Ca$_2$RuPt$_3$Ge$_4$ (P$\bar{4}$m2)
functional: r2SCAN
Im ε$_{inter}$ at ħω = 3 eV: 8.7
Im ε$_{inter}$ at ħω = 5 eV: 6.7

MgAu$_4$Zn$_2$Sn (R$\bar{3}$m)
functional: r2SCAN
Im ε$_{inter}$ at ħω = 0.5 eV: 98
Im ε$_{inter}$ at ħω = 0.75 eV: 62
Im ε$_{inter}$ at ħω = 1 eV: 53
Im ε$_{inter}$ at ħω = 1.25 eV: 31
Im ε$_{inter}$ at ħω = 1.5 eV: 22
Im ε$_{inter}$ at ħω = 2 eV: 13

InGaBi (I4mm)
functional: r2SCAN+rVV10
Im ε$_{inter}$ at ħω = 0.5 eV: 52
Im ε$_{inter}$ at ħω = 0.75 eV: 44
Im ε$_{inter}$ at ħω = 1 eV: 76
Im ε$_{inter}$ at ħω = 1.25 eV: 70
Im ε$_{inter}$ at ħω = 1.5 eV: 49
Im ε$_{inter}$ at ħω = 2 eV: 34

Zr$_2$O (P$\bar{3}$m1)
functional: r2SCAN
Im ε$_{inter}$ at ħω = 3 eV: 11
Im ε$_{inter}$ at ħω = 5 eV: 7.6

Y$_2$MgPd$_2$ (Immm)
functional: r2SCAN
Im ε$_{inter}$ at ħω = 0.5 eV: 54
Im ε$_{inter}$ at ħω = 0.75 eV: 51
Im ε$_{inter}$ at ħω = 1 eV: 37
Im ε$_{inter}$ at ħω = 1.25 eV: 25
Im ε$_{inter}$ at ħω = 1.5 eV: 18
Im ε$_{inter}$ at ħω = 2 eV: 11

Pt$_5$Cu$_2$Al (Pbam)
functional: r2SCAN
Im ε$_{inter}$ at ħω = 3 eV: 11
Im ε$_{inter}$ at ħω = 5 eV: 5.6

Ba$_2$ZnBi$_3$ (Pmm2)
functional: r2SCAN+rVV10
Im ε$_{inter}$ at ħω = 0.5 eV: 8.8
Im ε$_{inter}$ at ħω = 0.75 eV: 12
Im ε$_{inter}$ at ħω = 1 eV: 18
Im ε$_{inter}$ at ħω = 1.25 eV: 16
Im ε$_{inter}$ at ħω = 1.5 eV: 19
Im ε$_{inter}$ at ħω = 2 eV: 14

Ca3AuIn3Sn2 (P-62m)
functional: r2SCAN
Im ε$_{inter}$ at ħω = 3 eV: 14
Im ε$_{inter}$ at ħω = 5 eV: 4.6